DFT results

scandium lead bismuth oxide ScPb2BiO6 (P21/c, no. 14), (010) surface, 11.7-Å-thick slab / r2SCAN meta-GGA / ionization potential: 6.03 eV
KPrO2 (R-3m) / r2SCAN meta-GGA / calculated electronic band gap: 0.00 eV